Simulation summary

V_O near the SiO$_2$/relaxed Si$_{0.25}$Ge$_{0.75}$(001) interface, 0.0 Å from interface 1 in a-SiO$_2$, coordinated by 2 Si
functional: HISS
remark: one site in one model; shallow levels aren't counted
stable charge across the gap of Si0.25Ge0.75: 0.00 e